Compound; Symmetry; Functional; Remark; Magnetic moment per atom [μ_B/atom]; measured
rhombohedral Lu4SeSI4; R-3m; r2SCAN+D4; -; 0.0; -
monoclinic ZrRhIr2PdAu; C2/m; r²SCAN; -; 0.0; -
hexagonal TbCuSi; P63/mmc; r²SCAN; 4f moments left out; 0.0; TbCuSi (AlB2 type, P6/mmm): saturation moment per atom = 2.43 μB
rhombohedral Ta2VCdP2S2; R-3m; r²SCAN; -; 0.0; -
Mg3SiO; P4/mbm; r2SCAN+rVV10; -; 0.0; -
GeSi7C8; P63mc; HSE06+D3; -; 0.0; -
orthorhombic TiFePt2; Pmmn; r²SCAN; -; 0.7; -
trigonal Ti2VC3; P-3m1; r²SCAN; -; 0.0; -
Li2BeGeS4; I-4; r²SCAN; -; 0.0; -
hexagonal BeMoN2; P63mc; r²SCAN; -; 0.0; -
orthorhombic CsNb3O8; Pnma; HSE; -; 0.0; -
MnBe2P2; P-3m1; r²SCAN; -; 0.0; -